DFT results

compound & space group & functional & remark & density of states within about 0.4 eV of the Fermi energy [states/eV per atom] \\
\hline
IrHfSb & P4/nmm & r2SCAN+SOC & doubtful & 0.287 \\